{"formula": "thermal ALD of ScSi on Sc/Si-terminated ScSi(010) (axes c < a < b) from Sc(N(CH3)2)3, then Si3H8", "case": "doses: 10 Pa for 2 s then 100 Pa for 10 s, with 5 s purges", "xc": "a mean-field microkinetic model on RPBE//rev-vdW-DF2 (worse than guessing on published processes)", "remark": "this model missed its lab check; the model has no silicide that is richer in Si; growth from the precursor alone may be false; the model has no sink for the precursor's carbon, so any that stays limits growth; saturation is unsure, as dense layers rebuild the surface; unlimited, CVD-like growth from an endless supply of gas, with solid C favoured", "net areal density of Sc atoms added per cycle at 400 °C [atoms/nm²]": 0.38}